HSE06 run on c-BN, O_N-O_N pair, most stable geometry for each charge state (remark: not checked against measurements) finished: lowest principal value of the elastic dipole (positive if it expands the crystal) (charge 0) = -12.9 eV, middle principal value of the elastic dipole (positive if it expands the crystal) (charge 0) = 2.2 eV, highest principal value of the elastic dipole (positive if it expands the crystal) (charge 0) = 40.9 eV
r2SCAN run on an O vacancy near the interface of Al2O3 on GaN(0001), 2.7 Å into the amorphous Al2O3 from interface 1, the Ga face, (0001), of GaN against Al2O3, at a site bonded to 3 Al (remark: one site in one model; one charge is only metastable; includes a wider rearrangement of the stack; a nearby site is lower; a lower state of another sort isn't counted; not converged with the cell's size; a lower structure may be missing; the same calculation in HSE06 missed its lab check) finished: transition level above valence band of GaN (+2/0) = 2.86 eV
r2SCAN run on amorphous InGaZnO4, O atom (bonded to 3 Ga; 2.50 Å from the defect) at an O vacancy holding one H (charge -1; as H on metal; the missing O was bonded to 1 Ga and 2 Zn; nearest metals Ga at 1.7 Å, Zn at 1.9 Å, Zn at 2.1 Å, Ga at 3.2 Å and Ga at 3.6 Å) (remark: such values missed their lab check; a learned potential made the glass; it may ionize in a larger cell; metals trap two of the electrons, and in HSE06 such forms are almost never as stable as charge +1) finished: quadrupole coupling C_Q of ¹⁷O = 4.28 MHz, field-gradient asymmetry η = 0.65
ωB97M-V/SMD//B3LYP-D4 run on Si(SiH3)(NH2)(OH)-SiH3 in water, reactant state, dash marks the bond to be attacked finished: Si-Si Wiberg bond order (bond to the leaving group) = 0.95, intrinsic atomic orbital charge on the central Si = 0.99 e, intrinsic atomic orbital charge on the leaving Si = 0.35 e, HOMO energy = -9.282 eV, LUMO energy (may be a diffuse state) = 0.883 eV
r2SCAN+rVV10 run on tetragonal (P42/nmc) ZrO2:In with In at a cation-site fraction of 6.25% and compensating V_O at an O-site fraction of 1.56%, epitaxially strained to the (001) plane of the polar phase at -2% biaxial strain, in its own lowest-energy orientation, single Zr30In2O63 SQS finished: density = 6.274 g/cm³, effective polar phonon frequency = 241 cm-1
CCSD(T)//ωB97X-D3(BJ) run on gas-phase dissociative ionization e⁻ + SnMe2 → SnMe + CH3⁺ + 2 e⁻ (remark: not checked against measurements) finished: thermochemical threshold energy at 0 K = 12.17 eV
RPBE on rescaled PBEsol geometries run on Co (P6_3/mmc, No. 194), freestanding 0.99 nm (0001) film, 5 atomic layers thick, [1-100] transport direction, T = 300 K (remark: not checked against measurements; a lower magnetic state may have been missed) finished: ballistic conductance per width = 15.8 G₀/nm, ballistic conductance per cross-sectional area = 1.20 ×10¹⁵ S/m², ratio to the bulk's ballistic conductance per area = 1.16, ratio to the bulk's conductivity (at the same constant relaxation time) = 1.18, share of the ballistic conductance in the majority spin channel = 40 %
r2SCAN on r2SCAN+rVV10 geometries run on α-cristobalite SiO2(101) with 4.9 single silanols per nm², surface O atom (bonded to H and Si, and to Ge of the adsorbate; donating an H bond to O; level with the adsorbate-free surface's top heavy atom) beside intact adsorbed GeCl2, coverage 0.61 per nm² finished: Bader charge of O (ground state) = -1.51 e, Bader charge of O (with the core hole, counting its charge) = -1.06 e
r2SCAN with half a core hole run on amorphous multicomponent oxide with In, Ga and Zn cations in a mole ratio of 1:3:6, O atom (neighbours Ga at 1.83 Å (which has 4 O), Zn at 1.89 Å (4 O), Zn at 1.95 Å (4 O)), quenched structure 2, no defects, broadening of 1 eV, energy axis shifted so the ZnO peak matches experiment (remark: such values missed their lab check; a learned potential made the glass) finished: onset of the O K-edge absorption (where the cross-section reaches 0.25 Mb) = 532.37 eV, centroid of the O K-edge absorption (over 528 to 548 eV) = 539.04 eV, peak energy of the O K-edge absorption (1st of 3 peaks) = 535.9 eV, peak energy of the O K-edge absorption (2nd of 3 peaks) = 538.2 eV, peak energy of the O K-edge absorption (3rd of 3 peaks) = 546.9 eV
r2SCAN+rVV10 run on calcium- and zirconium-codoped wurtzite AlN, with 16.7% and 16.7% of cation sites occupied, respectively, (0001) film, in-plane biaxial strain +3%, a single quasi-random Al32Ca8Zr8N48 configuration (remark: this method missed its lab check) finished: electromechanical coupling kt² = 23.1 %
transition-state theory on rev-vdW-DF2//r2SCAN+rVV10 run on clean Ru(0001), reaction [C6H17N2Si]* + Ti(NMe2)4 → NMe2* + [C6H17N2Si]Ti(NMe2)3* (Ti(NMe2)4 = tetrakis(dimethylamido)titanium) at a full inhibitor layer of bis(dimethylamino)dimethylsilane (bound by SiMe2(NMe2)2 → SiC6H17N2* + ½ H2; 1.9 per nm²), less one molecule per cell,, 1.57 nm² periodic slab, gas held at 10 Pa (remark: not checked against measurements; from a constrained structure, not a true saddle; the final products' energy is unknown; with estimated vibrations) finished: log10 of the net rate per site in s⁻¹, ignoring competing reactions (150 °C) = -25.1, log10 of the net rate per site in s⁻¹, ignoring competing reactions (250 °C) = -21.6, log10 of the net rate per site in s⁻¹, ignoring competing reactions (350 °C) = -19.2
HSE06 run on O vacancy near the interface of SiO2 on both polar faces of 4H-SiC, 0.9 Å from interface 1 on the amorphous SiO2 side, Si-face (0001) 4H-SiC/SiO2 interface (remark: one site in one model; shallow levels aren't counted) finished: stable charge with the Fermi level at the VBM of 4H-SiC = 2 e, stable charge with the Fermi level at the CBM of 4H-SiC = 0.00 e
scalar-relativistic LDA run on an isolated pair of neutral Ne and Sn atoms, lowest electronic state found, relative to the separate atoms (remark: not checked against measurements) finished: interaction energy (0.5 Å apart) = 980.6 eV, interaction energy (0.6 Å apart) = 553.2 eV, interaction energy (0.7 Å apart) = 332.8 eV, interaction energy (0.8 Å apart) = 211.6 eV, interaction energy (0.9 Å apart) = 137.5 eV, interaction energy (1 Å apart) = 86.41 eV
HSE06 run on β-Si3N4 (P6_3/m, No. 176), B_Si-Va_N pair, charge -1, spin 1/2, on the N site with 3 Si at a mean 1.73 Å, about Cs symmetry, nucleus: N with 3 Si at 1.73 to 1.74 Å, 4.49 Å from the atom with the most spin, mean of 2 alike (remark: this charge is never the stable one) finished: net p spin on the atom (in its PAW sphere) = 0.002 electrons
rev-vdW-DF2 run on HCN adsorbed on Ir(111) (remark: this method missed its lab check on binding energies) finished: harmonic free energy of adsorption at 10 Pa (200 °C) = -0.17 eV, harmonic free energy of adsorption at 10 Pa (300 °C) = 0.09 eV, harmonic free energy of adsorption at 10 Pa (400 °C) = 0.35 eV
B2GP-PLYP-D3(BJ)//ωB97X-D3(BJ) run on the gas-phase dissociative ionization e⁻ + SiH3(CH2Ph) → SiH2(CH2Ph) + H⁺ + 2 e⁻ (remark: not checked against measurements) finished: thermochemical threshold energy at 0 K = 17.41 eV